Computed values

Task: estimate the r2SCAN result for MnCuAl2 in P4/mmm.
Answer: net moment 0.00 μB/atom

Q: What does r²SCAN+rVV10 give for MnSe in P63mc?
A: The net moment is 0.00 μB/atom.

Q: What does PBE give for BaRhSF in P4/nmm?
A: The net moment is 0.26 μB/atom.

Q: What does r²SCAN+rVV10 give for Bi2Sb2Te3Se3 in R3m?
A: The net moment is 0.00 μB/atom.

Q: What does HSE06 give for Ag3SbO4 in P2/c?
A: The net moment is 0.00 μB/atom.

Q: What does r2SCAN give for LuCuSe2 in P-421m?
A: The net moment is 0.00 μB/atom.

Q: What does r²SCAN+rVV10 give for Na2BeS2 in Ibam?
A: The net moment is 0.00 μB/atom.

Q: What does r2SCAN give for Rb3NCl6 in Immm?
A: The net moment is 0.00 μB/atom.

Task: estimate the HSE06 result for corundum-type Mg4Nb2O9.
Answer: net moment 0.00 μB/atom

Q: What does r2SCAN give for Th6Ni5Bi8 in I-4?
A: The net moment is 0.00 μB/atom.

Task: estimate the r2SCAN result for ZnOs2O6 in P42/mnm.
Answer: net moment 0.00 μB/atom

Q: What does PBE give for Be2N in Fm-3m?
A: The net moment is 0.00 μB/atom.

Q: What does r2SCAN give for Rb3VO4 in Pmn21?
A: The net moment is 0.00 μB/atom.

Q: What does r²SCAN+rVV10 give for CsCaAs in P4/nmm?
A: The net moment is 0.00 μB/atom.

Task: estimate the r2SCAN result for Li2NiO2 in P-3m1.
Answer: net moment 0.00 μB/atom

Task: estimate the r²SCAN+rVV10 result for Li3La3P4 in R-3m.
Answer: net moment 0.00 μB/atom

Task: estimate the HSE06 result for Lu3Al5O12 in Ia-3d.
Answer: net moment 0.00 μB/atom

Q: What does r2SCAN give for Gd4Ag15In5 in P3m1 (remark: the magnetic order is undecided)?
A: The net moment is 0.00 μB/atom.

Q: What does r2SCAN give for AlOsO4 in P2/c?
A: The net moment is 0.00 μB/atom.

Task: estimate the r²SCAN+rVV10 result for Hg2SnSe4 in I-42m.
Answer: net moment 0.00 μB/atom

Q: What does r²SCAN+U give for MnCrO4 in I41md?
A: The net moment is 0.83 μB/atom.
In experiments on Mn0.5Cr0.5O2 (alloy, orthorhombically distorted rutile, CaCl2 type, Pnnm), the saturation moment per atom is 0.107 μB.

Task: estimate the HSE06 result for LiBiW2O8 in I-4.
Answer: net moment 0.00 μB/atom

Task: estimate the r2SCAN result for Cs2PbMnCl6 in Fm-3m.
Answer: net moment 0.00 μB/atom

Task: estimate the PBE result for Rb3NaBe2F8 in P-3m1.
Answer: net moment 0.00 μB/atom